Simulation summary

AgTaO3/K0.5Na0.5NbO3 on a (001) SrTiO3 substrate
functional: a dielectric-dependent hybrid + SOC
remark: this method failed a lab check: barrier for electrons
electron barrier from the first layer into the second: -0.739 eV

rhombohedral PtTe(0001) on top of rhombohedral Ga2O3(0001)
functional: r2SCAN+rVV10
shortest distance across: 2.91 Å
interface dipole: -0.79 eV

a-HfO2 covered by crystalline V3AlN4
functional: DFT (r2SCAN)
remark: a learned potential made the glass; this method failed its lab check
effective work function: 4.022 eV

Pt(111) on ZnTiO3(0001) (ilmenite structure)
functional: r2SCAN+rVV10 with HSE06 band edges
electron barrier: 3.00 eV